Calculated properties

At the HSE06 ΔSCF on r2SCAN+rVV10 geometries level, a surface Mg atom (bonded to 5 O, and to O of the adsorbate; 1.1 Å below the adsorbate-free surface's top heavy atom; one of 3 alike) beside reacted atomic O (turned into HO2 (with OH from the slab, on Mg)) on OH-terminated MgO(111) with a bridging OH density of 13.1 nm⁻² (surface concentration Γ = 1.09 nm⁻²) (remark: other products may be lower) shows a XPS chemical shift of Mg 2p3/2 from the substrate component of 0.12 eV.